We ran r2SCAN meta-GGA on MgRuAs (space group Pnma) and found that its 400–700 nm absorption cross section per volume of a sphere in water in the small-particle limit is 12 μm²/μm³ and its 700–1350 nm absorption cross section per volume of a sphere in water in the small-particle limit is 5.0 μm²/μm³.

When BaNi$_{2}$Ge (space group R$\bar{3}$m) is calculated with r2SCAN meta-GGA, the 400–700 nm absorption cross section per volume of a sphere in water in the small-particle limit is 25 μm²/μm³ and the 700–1350 nm absorption cross section per volume of a sphere in water in the small-particle limit is 7.5 μm²/μm³.

When MnGaGe (space group I4/mmm) is calculated with r2SCAN meta-GGA, the 400–700 nm absorption cross section per volume of a sphere in water in the small-particle limit is 12 μm²/μm³ and the 700–1350 nm absorption cross section per volume of a sphere in water in the small-particle limit is 6.4 μm²/μm³.

When VNi$_{2}$Rh (space group Pmmn) is calculated with r2SCAN meta-GGA, the 400–700 nm absorption cross section per volume of a sphere in water in the small-particle limit is 6.3 μm²/μm³ and the 700–1350 nm absorption cross section per volume of a sphere in water in the small-particle limit is 2.1 μm²/μm³.

We ran r2SCAN meta-GGA on CeNi$_{9}$Si$_{4}$ (space group I4/mcm) and found that its 400–700 nm absorption cross section per volume of a sphere in water in the small-particle limit is 20 μm²/μm³ and its 700–1350 nm absorption cross section per volume of a sphere in water in the small-particle limit is 6.1 μm²/μm³.

We ran r2SCAN meta-GGA on Sc$_{6}$Au$_{5}$In (space group Immm) and found that its 400–700 nm absorption cross section per volume of a sphere in water in the small-particle limit is 21 μm²/μm³ and its 700–1350 nm absorption cross section per volume of a sphere in water in the small-particle limit is 11 μm²/μm³.

When La4MgGa3 (space group P4/mmm) is calculated with r2SCAN meta-GGA, the 400–700 nm absorption cross section per volume of a sphere in water in the small-particle limit is 15 μm²/μm³ and the 700–1350 nm absorption cross section per volume of a sphere in water in the small-particle limit is 4.1 μm²/μm³.

We ran r2SCAN meta-GGA on MnIr$_{3}$Al$_{2}$ (space group P4/mmm) and found that its 400–700 nm absorption cross section per volume of a sphere in water in the small-particle limit is 14 μm²/μm³ and its 700–1350 nm absorption cross section per volume of a sphere in water in the small-particle limit is 5.7 μm²/μm³.

When rock-salt gallium monotelluride is calculated with r2SCAN meta-GGA, the 400–700 nm absorption cross section per volume of a sphere in water in the small-particle limit is 14 μm²/μm³ and the 700–1350 nm absorption cross section per volume of a sphere in water in the small-particle limit is 9.9 μm²/μm³.

We ran r2SCAN meta-GGA on Ru$_{2}$MnGe (space group P4/mmm) and found that its 400–700 nm absorption cross section per volume of a sphere in water in the small-particle limit is 9.7 μm²/μm³ and its 700–1350 nm absorption cross section per volume of a sphere in water in the small-particle limit is 4.2 μm²/μm³.

When Th3P4-type La$_{3}$Se$_{4}$ is calculated with r²SCAN+rVV10, the 400–700 nm absorption cross section per volume of a sphere in water in the small-particle limit is 4.5 μm²/μm³ and the 700–1350 nm absorption cross section per volume of a sphere in water in the small-particle limit is 9.2 μm²/μm³.

When Sc$_{2}$WB$_{6}$ (space group P6/mmm) is calculated with r2SCAN meta-GGA, the 400–700 nm absorption cross section per volume of a sphere in water in the small-particle limit is 15 μm²/μm³ and the 700–1350 nm absorption cross section per volume of a sphere in water in the small-particle limit is 4.9 μm²/μm³.

When Rh$_{2}$CrSn (space group P4/mmm) is calculated with r2SCAN meta-GGA, the 400–700 nm absorption cross section per volume of a sphere in water in the small-particle limit is 15 μm²/μm³ and the 700–1350 nm absorption cross section per volume of a sphere in water in the small-particle limit is 4.1 μm²/μm³.

When Sr$_{3}$YAl$_{8}$ (space group R3m) is calculated with r2SCAN meta-GGA, the 400–700 nm absorption cross section per volume of a sphere in water in the small-particle limit is 16 μm²/μm³ and the 700–1350 nm absorption cross section per volume of a sphere in water in the small-particle limit is 5.7 μm²/μm³.

When La$_{3}$Ga$_{2}$Ge$_{3}$ (space group I4cm) is calculated with r2SCAN meta-GGA, the 400–700 nm absorption cross section per volume of a sphere in water in the small-particle limit is 13 μm²/μm³ and the 700–1350 nm absorption cross section per volume of a sphere in water in the small-particle limit is 4.6 μm²/μm³.

We ran r2SCAN meta-GGA on Zr12AgIn3 (space group P4/mmm) and found that its 400–700 nm absorption cross section per volume of a sphere in water in the small-particle limit is 16 μm²/μm³ and its 700–1350 nm absorption cross section per volume of a sphere in water in the small-particle limit is 4.1 μm²/μm³.

We ran r2SCAN meta-GGA on Tb$_{3}$Ru$_{2}$Ge$_{3}$ (space group Cmcm) and found that its 400–700 nm absorption cross section per volume of a sphere in water in the small-particle limit is 14 μm²/μm³ and its 700–1350 nm absorption cross section per volume of a sphere in water in the small-particle limit is 5.5 μm²/μm³.

When Y$_{6}$C$_{2}$AsSe$_{3}$ (space group C2/m) is calculated with r2SCAN meta-GGA, the 400–700 nm absorption cross section per volume of a sphere in water in the small-particle limit is 10 μm²/μm³ and the 700–1350 nm absorption cross section per volume of a sphere in water in the small-particle limit is 4.5 μm²/μm³.

We ran r2SCAN meta-GGA on Mg$_{3}$Pd$_{2}$Al (space group Fd$\bar{3}$m) and found that its 400–700 nm absorption cross section per volume of a sphere in water in the small-particle limit is 16 μm²/μm³ and its 700–1350 nm absorption cross section per volume of a sphere in water in the small-particle limit is 5.6 μm²/μm³.

We ran r2SCAN meta-GGA on BaCa2YPt (space group P4/mmm) and found that its 400–700 nm absorption cross section per volume of a sphere in water in the small-particle limit is 31 μm²/μm³ and its 700–1350 nm absorption cross section per volume of a sphere in water in the small-particle limit is 8.0 μm²/μm³.

We ran r2SCAN meta-GGA on ErZnAl (space group P63/mmc) and found that its 400–700 nm absorption cross section per volume of a sphere in water in the small-particle limit is 19 μm²/μm³ and its 700–1350 nm absorption cross section per volume of a sphere in water in the small-particle limit is 6.3 μm²/μm³.

We ran r2SCAN meta-GGA on ScRh$_{6}$As$_{4}$ (space group P$\bar{6}$m2) and found that its 400–700 nm absorption cross section per volume of a sphere in water in the small-particle limit is 12 μm²/μm³ and its 700–1350 nm absorption cross section per volume of a sphere in water in the small-particle limit is 4.6 μm²/μm³.

When V$_{5}$Cr$_{4}$Ni (space group P4/mmm) is calculated with r2SCAN meta-GGA, the 400–700 nm absorption cross section per volume of a sphere in water in the small-particle limit is 7.4 μm²/μm³ and the 700–1350 nm absorption cross section per volume of a sphere in water in the small-particle limit is 5.3 μm²/μm³.

When La$_{4}$AgGaO (space group Cmcm) is calculated with r2SCAN meta-GGA, the 400–700 nm absorption cross section per volume of a sphere in water in the small-particle limit is 22 μm²/μm³ and the 700–1350 nm absorption cross section per volume of a sphere in water in the small-particle limit is 5.2 μm²/μm³.

When ScPtAl (space group Pnma) is calculated with r2SCAN meta-GGA, the 400–700 nm absorption cross section per volume of a sphere in water in the small-particle limit is 18 μm²/μm³ and the 700–1350 nm absorption cross section per volume of a sphere in water in the small-particle limit is 5.7 μm²/μm³.

When Mg$_{4}$Rh$_{3}$Pt (space group I4/mmm) is calculated with r2SCAN meta-GGA, the 400–700 nm absorption cross section per volume of a sphere in water in the small-particle limit is 24 μm²/μm³ and the 700–1350 nm absorption cross section per volume of a sphere in water in the small-particle limit is 5.7 μm²/μm³.

When HfPtAu$_{2}$ (space group Pmmn) is calculated with r2SCAN meta-GGA, the 400–700 nm absorption cross section per volume of a sphere in water in the small-particle limit is 10 μm²/μm³ and the 700–1350 nm absorption cross section per volume of a sphere in water in the small-particle limit is 7.1 μm²/μm³.

When Lu$_{2}$FeB$_{6}$ (space group Pbam) is calculated with r2SCAN meta-GGA, the 400–700 nm absorption cross section per volume of a sphere in water in the small-particle limit is 12 μm²/μm³ and the 700–1350 nm absorption cross section per volume of a sphere in water in the small-particle limit is 3.6 μm²/μm³.

We ran r2SCAN meta-GGA on Mg3Pd2Al7 (space group R-3m) and found that its 400–700 nm absorption cross section per volume of a sphere in water in the small-particle limit is 9.8 μm²/μm³ and its 700–1350 nm absorption cross section per volume of a sphere in water in the small-particle limit is 2.9 μm²/μm³.

When Ta5W4Mn (space group P4/mmm) is calculated with r2SCAN meta-GGA, the 400–700 nm absorption cross section per volume of a sphere in water in the small-particle limit is 13 μm²/μm³ and the 700–1350 nm absorption cross section per volume of a sphere in water in the small-particle limit is 4.6 μm²/μm³.

When V3Ir4Al8 (space group Pm-3m) is calculated with r2SCAN meta-GGA, the 400–700 nm absorption cross section per volume of a sphere in water in the small-particle limit is 21 μm²/μm³ and the 700–1350 nm absorption cross section per volume of a sphere in water in the small-particle limit is 6.8 μm²/μm³.

We ran r2SCAN meta-GGA on V$_{6}$SnAs (space group Pm$\bar{3}$) and found that its 400–700 nm absorption cross section per volume of a sphere in water in the small-particle limit is 11 μm²/μm³ and its 700–1350 nm absorption cross section per volume of a sphere in water in the small-particle limit is 3.5 μm²/μm³.